r²SCAN predicts that the Zr(La) defect in rhombohedral perovskite lanthanum aluminate has a distance from the Zr atom to its nearest neighbour, O (charge +1) of 2.24 Å, a displacement of the Zr atom from the lattice site (charge +1) of 0.31 Å, a distance from the Zr atom to its nearest neighbour, O (charge 0) of 2.25 Å and a displacement of the Zr atom from the lattice site (charge 0) of 0.59 Å.